Computed values

Formula  Case  Method  Remark  Result
bare Cu(111) surface  inhibitor layer of benzoic acid (bound by PhCOOH → C7H5O2* + ½ H2), supercell area of 1.48 nm²  optB88-vdW//r2SCAN+rVV10  r2SCAN+rVV10 missed its lab check on layers' densities and losses  reaction energy per added molecule (from 4 to 4.7 per nm²) -1.23 eV; reaction energy per added molecule (from 4.7 to 5.4 per nm²) -0.41 eV; reaction energy per added molecule (from 5.4 to 6.1 per nm²) 2.40 eV
a-HfO2 (6.7 OH/nm²)  inhibitor layer of (diethylamino)trimethylsilane (bound by SiMe3(NEt2) + H* → SiC3H9* + C4H11N), supercell area of 1.19 nm²  rev-vdW-DF2//r2SCAN+rVV10  r2SCAN+rVV10 missed its lab check on layers' densities and losses; one patch of a glass that a learned potential made  reaction energy per added molecule (from 0 to 0.8 per nm²) -0.94 eV; reaction energy per added molecule (from 0.8 to 1.7 per nm²) -0.98 eV; reaction energy per added molecule (from 1.7 to 2.5 per nm²) -0.66 eV; reaction energy per added molecule (from 2.5 to 3.3 per nm²) -0.39 eV
amorphous Al2O3 with 7.2 OH per nm²  inhibitor layer of 1-octanethiol (bound by OctSH + OH* → C8H17S* + H2O), 1.11 nm² cell  HSE06-D3(BJ)//r2SCAN+rVV10  r2SCAN+rVV10 missed its lab check on layers' densities and losses; one patch of a glass that a learned potential made; the slab has a lower form  reaction energy per added molecule (from 0 to 0.9 per nm²) -0.57 eV; reaction energy per added molecule (from 0.9 to 1.8 per nm²) -0.35 eV; reaction energy per added molecule (from 1.8 to 2.7 per nm²) -0.37 eV; reaction energy per added molecule (from 2.7 to 3.6 per nm²) -0.15 eV
bare W(110) surface  inhibitor layer of aniline (bound by aniline → C6H6N* + ½ H2), supercell area of 1.48 nm²  optB88-vdW//r2SCAN+rVV10  r2SCAN+rVV10 missed its lab check on layers' densities and losses  reaction energy per added molecule (from 0 to 0.7 per nm²) -2.39 eV; reaction energy per added molecule (from 0.7 to 1.3 per nm²) -2.59 eV
NH2-terminated α-cristobalite SiO2(101) (4.9 NH2/nm²)  inhibitor layer of butanethiol (bound by BuSH + NH2* → C4H9S* + NH3), supercell area of 1.63 nm²  rev-vdW-DF2//r2SCAN+rVV10  r2SCAN+rVV10 missed its lab check on layers' densities and losses; the slab has a lower form; this layer may not form  reaction energy per added molecule (from 0 to 0.6 per nm²) -0.19 eV; reaction energy per added molecule (from 0.6 to 1.2 per nm²) -0.21 eV; reaction energy per added molecule (from 1.2 to 1.8 per nm²) -0.26 eV; reaction energy per added molecule (from 1.8 to 2.5 per nm²) -0.11 eV; reaction energy per added molecule (from 2.5 to 3.1 per nm²) -0.28 eV; reaction energy per added molecule (from 3.1 to 3.7 per nm²) -0.27 eV